Computed values

DFT-PBEsol predicts that Mg2ZnAl [P1] has an enthalpy of formation of -0.03 eV per atom.
TPSS gives SrAg2GeO4 [I222] (remark: doubtful: it includes the strain energy of another functional's geometry) an enthalpy of formation of -1.36 eV per atom.